First-principles data

When Sc on Zn's site in ZnInGaO4 (space group R3m) (ordered model, charge +1, no free-carrier scattering, 1e20 defects/cm³) is calculated with HSE06 (partly with r2SCAN force constants) + T-matrix and Boltzmann transport (remark: the same calculation in r2SCAN missed its lab check on dopants that give free carriers; the real, disordered material conducts heat much less well), the mean phonon-defect scattering rate at 1.5 THz (mass perturbation only) is 0.047 ns⁻¹ and the mean phonon-defect scattering rate at 2 THz (mass perturbation only) is 0.17 ns⁻¹.
We ran PBEsol (partly with r2SCAN force constants) + T-matrix and Boltzmann transport on Co incorporated on the Ga sublattice in GaN (charge +2, no free-carrier scattering, 1e20 defects/cm³) (remark: the same calculation in r2SCAN missed its lab check on dopants that give free carriers; the change in the bonds probably reaches beyond the atoms calculated; from a small supercell, whose images affect the defect strongly) and found that its mean phonon-defect scattering rate at 1 THz (mass perturbation only) is 0.0012 ns⁻¹, its mean phonon-defect scattering rate at 1.5 THz (mass perturbation only) is 0.0061 ns⁻¹, its mean phonon-defect scattering rate at 2 THz (mass perturbation only) is 0.020 ns⁻¹, its mean phonon-defect scattering rate at 3 THz (mass perturbation only) is 0.12 ns⁻¹, its mean phonon-defect scattering rate at 4 THz (mass perturbation only) is 0.68 ns⁻¹ and its mean phonon-defect scattering rate at 6 THz (mass perturbation only) is 3.7 ns⁻¹.
When Ta incorporated on the C sublattice in 4H-SiC (4H polytype, quasi-cubic (k) C site, charge +3, Ta relaxed off the site, like an interstitial beside a vacancy, no free-carrier scattering, 1e20 defects/cm³) is calculated with r2SCAN + T-matrix and Boltzmann transport (remark: this method missed its lab check on dopants that give free carriers), the mean phonon-defect scattering rate at 2 THz (mass perturbation only) is 4.1 ns⁻¹, the mean phonon-defect scattering rate at 3 THz (mass perturbation only) is 49 ns⁻¹, the mean phonon-defect scattering rate at 4 THz (mass perturbation only) is 670 ns⁻¹, the mean phonon-defect scattering rate at 6 THz (mass perturbation only) is 150 ns⁻¹, the mean phonon-defect scattering rate at 8 THz (mass perturbation only) is 64 ns⁻¹ and the mean phonon-defect scattering rate at 12 THz (mass perturbation only) is 80 ns⁻¹.
We ran PBEsol (partly with r2SCAN force constants) + T-matrix and Boltzmann transport on Na incorporated on the Ga sublattice in GaSb (charge -2, Na relaxed off the site, like an interstitial beside a vacancy, no free-carrier scattering, 1e20 defects/cm³) (remark: the same calculation in r2SCAN missed its lab check on dopants that give free carriers; from a small supercell, whose images affect the defect strongly; the host's gap nearly or wholly closes in this functional) and found that its mean phonon-defect scattering rate at 0.5 THz (mass perturbation only) is 0.010 ns⁻¹, its mean phonon-defect scattering rate at 1 THz (mass perturbation only) is 0.23 ns⁻¹, its mean phonon-defect scattering rate at 1.5 THz (mass perturbation only) is 3.7 ns⁻¹, its mean phonon-defect scattering rate at 2 THz (mass perturbation only) is 10 ns⁻¹ and its mean phonon-defect scattering rate at 3 THz (mass perturbation only) is 1.6 ns⁻¹.